Simulation summary

crystal & symmetry & method & result \\
\hline
NbFeB & P$\bar{6}$2m & r²SCAN & nearest neighbours (Fe–B) 2.16 Å; nearest neighbours (Nb–B) 2.42 Å \\
CaCuScTe$_3$ & Cmcm & r2SCAN+rVV10 & nearest neighbours (Cu–Te) 2.59 Å; nearest neighbours (Sc–Te) 2.93 Å; nearest neighbours (Ca–Te) 3.22 Å \\
SrCaW$_2$O$_8$ & I$\bar{4}$m2 & r²SCAN & nearest neighbours (W–O) 1.77 Å; nearest neighbours (Ca–O) 2.43 Å; nearest neighbours (Sr–O) 2.46 Å \\
UIrB$_3$ & P6$_3$/mmc & r²SCAN & nearest neighbours (B–B) 1.74 Å; nearest neighbours (Ir–B) 2.31 Å; nearest neighbours (U–B) 2.55 Å \\
C27H26O5S & P1 & r2SCAN+rVV10 & nearest neighbours (C–H) 1.08 Å; nearest neighbours (C–C) 1.39 Å; nearest neighbours (C–O) 1.41 Å; nearest neighbours (C–S) 1.77 Å \\
CoIr$_3$Si$_2$ & Pmc2$_1$ & r²SCAN & nearest neighbours (Ir–Si) 2.36 Å; nearest neighbours (Co–Si) 2.46 Å \\
V$_6$CoRh & Pm$\bar{3}$ & r²SCAN & nearest neighbours (V–V) 2.30 Å; nearest neighbours (V–Co) 2.61 Å; nearest neighbours (V–Rh) 2.63 Å \\
Na$_6$InSn$_2$ & R$\bar{3}$m & r²SCAN & nearest neighbours (In–Sn) 2.78 Å; nearest neighbours (Na–Sn) 3.15 Å; nearest neighbours (Na–Na) 3.16 Å \\
IrPtSi$_2$ & Pmc2$_1$ & r²SCAN & nearest neighbours (Ir–Si) 2.39 Å; nearest neighbours (Pt–Si) 2.43 Å \\
Ti$_2$VCo$_3$ & P$\bar{3}$m1 & r²SCAN & nearest neighbours (Ti–Co) 2.52 Å; nearest neighbours (V–Co) 2.56 Å \\
Sc$_2$Zn$_7$ & Cmcm & r²SCAN & nearest neighbours (Zn–Zn) 2.49 Å; nearest neighbours (Sc–Zn) 2.93 Å \\
Zr$_2$Cr$_3$Fe & C2/m & r²SCAN & nearest neighbours (Cr–Fe) 2.54 Å; nearest neighbours (Cr–Cr) 2.56 Å; nearest neighbours (Zr–Cr) 2.89 Å \\
TlSn(SO4)2 & R-3 & r²SCAN & nearest neighbours (S–O) 1.45 Å; nearest neighbours (Sn–O) 2.24 Å; nearest neighbours (Tl–O) 3.01 Å \\
V$_4$InGeN$_2$ & P$\bar{6}$m2 & r²SCAN & nearest neighbours (V–N) 2.02 Å; nearest neighbours (V–Ge) 2.66 Å; nearest neighbours (V–In) 2.93 Å \\
PmScNpO$_6$ & P$\bar{3}$1c & r²SCAN & nearest neighbours (Np–O) 2.06 Å; nearest neighbours (Sc–O) 2.11 Å; nearest neighbours (Pm–O) 2.40 Å \\
Nb$_3$Au$_2$ & I4/mmm & r²SCAN & nearest neighbours (Nb–Au) 2.84 Å; nearest neighbours (Nb–Nb) 2.85 Å \\
FePt$_3$Zn$_2$ & P4/mmm & r²SCAN & nearest neighbours (Fe–Pt) 2.64 Å; nearest neighbours (Pt–Zn) 2.65 Å \\
CeCd$_2$MnO$_6$ & P2$_1$/c & r2SCAN+U & nearest neighbours (Mn–O) 1.90 Å; nearest neighbours (Ce–O) 2.20 Å; nearest neighbours (Cd–O) 2.26 Å \\
Cu2Si & C2/c & r²SCAN & nearest neighbours (Cu–Cu) 2.48 Å; nearest neighbours (Cu–Si) 2.48 Å \\
C$_8$H$_{18}$N$_2$O$_9$ & P2/c & r2SCAN+rVV10 & nearest neighbours (H–O) 0.98 Å; nearest neighbours (H–N) 1.03 Å; nearest neighbours (C–H) 1.09 Å; nearest neighbours (C–O) 1.22 Å \\
Sr$_2$Au$_5$Ge$_3$ & Ibam & r²SCAN & nearest neighbours (Au–Ge) 2.51 Å; nearest neighbours (Sr–Au) 3.34 Å \\
La$_6$SnTe$_5$ & C2/m & r2SCAN+rVV10 & nearest neighbours (La–Sn) 3.18 Å; nearest neighbours (La–Te) 3.24 Å \\
Ca$_2$Sn$_2$AsP & P4mm & r2SCAN+rVV10 & nearest neighbours (Sn–P) 2.47 Å; nearest neighbours (Sn–As) 2.55 Å; nearest neighbours (Ca–P) 2.89 Å; nearest neighbours (Ca–As) 2.94 Å \\
AgAlTeSe & Cc & r2SCAN+rVV10 & nearest neighbours (Al–Se) 2.40 Å; nearest neighbours (Al–Te) 2.61 Å; nearest neighbours (Ag–Se) 2.65 Å \\
FePaV2O6 & P1 & r2SCAN+U & nearest neighbours (V–O) 1.97 Å; nearest neighbours (Fe–O) 2.04 Å; nearest neighbours (Pa–O) 2.13 Å \\
BaSrMgTe3 & Pnma & r2SCAN+rVV10 & nearest neighbours (Mg–Te) 2.76 Å; nearest neighbours (Sr–Te) 3.29 Å; nearest neighbours (Ba–Te) 3.51 Å \\
Sc$_4$OsCl$_4$ & C2/c & r²SCAN & nearest neighbours (Sc–Cl) 2.68 Å; nearest neighbours (Sc–Os) 2.70 Å \\
LiCe$_2$ScS$_5$ & Cmc2$_1$ & r²SCAN & nearest neighbours (Li–S) 2.29 Å; nearest neighbours (Sc–S) 2.47 Å; nearest neighbours (Ce–S) 2.87 Å \\
PtCu15Zn4 & P4/mmm & r²SCAN & nearest neighbours (Cu–Zn) 2.54 Å; nearest neighbours (Cu–Cu) 2.55 Å; nearest neighbours (Pt–Cu) 2.58 Å \\
La2CoPt3As4 & P-4m2 & r²SCAN & nearest neighbours (Pt–As) 2.50 Å; nearest neighbours (Co–As) 2.55 Å; nearest neighbours (La–Co) 3.29 Å \\
C$_8$H$_8$F$_4$I$_2$N$_2$ & P2$_1$/c & r2SCAN+rVV10 & nearest neighbours (C–H) 1.09 Å; nearest neighbours (C–N) 1.15 Å; nearest neighbours (C–F) 1.34 Å; nearest neighbours (C–I) 2.17 Å \\
LiTlBi$_2$O$_6$ & R3 & r²SCAN & nearest neighbours (Li–O) 2.09 Å; nearest neighbours (Bi–O) 2.11 Å; nearest neighbours (Tl–O) 2.19 Å \\